First-principles data

HSE06-D3(BJ)//r2SCAN+rVV10 run on bare (0001)-oriented α-Al2O3 surface, etch step Br2(g) → Br (on 1 Al) + Br (on 1 O), with the surface's O-Al formed (Br2 breaking its Br-Br bond), A_cell = 1.37 nm² (remark: not checked against measurements) finished: energy change on adsorption of the intact reactant (negative if bound) = -0.74 eV, product energy relative to the separated reactants = -0.70 eV
HSE06-D3(BJ)//r2SCAN+rVV10 run on Si(110), with one H on each top Si atom, etch step (*Si)(*SiH)2Si(CH3) + HF(g) → (*Si)(*SiH)SiF(CH3) + *SiH2 (HF breaking the Si-Si chain bond), 1.25 nm² cell (remark: not checked against measurements) finished: energy change on adsorption of the intact reactant (negative if bound) = -0.17 eV, product energy relative to the separated reactants = 0.37 eV, energy of reaction from isolated reactants to product at the most favorable site sampled = 0.29 eV
RPBE//r2SCAN+rVV10 run on Ge(100)-(2×1):F with one F per dimer atom, etch step (*Ge)2GeF2 + HCl(g) → (*Ge)GeClF2 + *GeH (HCl breaking the Ge-Ge back bond; once the site has reacted with 1 F2), A_cell = 1.28 nm² (remark: not checked against measurements) finished: energy change on adsorption of the intact reactant (negative if bound) = 0.29 eV, product energy relative to the separated reactants = 0.49 eV
r2SCAN+rVV10 run on Si0.5Ge0.5(100)-(2×1), with one Cl on each dimer atom, etch step (*Ge)(*Si)SiCl2 + HCl(g) → (*Ge)SiCl3 + *SiH (HCl breaking the Si-Si back bond; once the site has reacted with 1 HCl), 1.22 nm² cell (remark: not checked against measurements; includes the strain of a crowded layer; one random arrangement of the alloy) finished: energy change on adsorption of the intact reactant (negative if bound) = -0.18 eV
r2SCAN+rVV10 run on β-Si3N4(0001) with a mixed termination of 6.0 NH2 nm⁻² and 6.0 NH nm⁻², etch step (*N)2SnF2 + HF(g) → (*N)SnF3···*NH (HF adding across the Sn-N back bond; once the site has reacted with 1 HF; Sn in place of the reacting Si atom; the site also has a dative bond to *NH2), A_cell = 1.50 nm² (remark: not checked against measurements) finished: energy change on adsorption of the intact reactant (negative if bound) = -0.87 eV, product energy relative to the separated reactants = -0.97 eV
HSE06-D3(BJ)//r2SCAN+rVV10 with a ωB97M-V cluster correction run on α-cristobalite SiO2(101) with a single-silanol density of 4.9 nm⁻², reaction O-H* + Al(OiPr)3 → O-Al(OiPr)2* + iPrOH (first ligand exchange), A_cell = 1.63 nm² (remark: not checked against measurements) finished: energy change on reactant adsorption (adsorbed minus separated) = -2.16 eV, overall reaction energy ΔE (isolated reactants → isolated products) = -1.77 eV, pre-desorption reaction energy E_rxn (vs. separated reactants) = -2.68 eV, energy of desorption of the volatile reaction product = 0.92 eV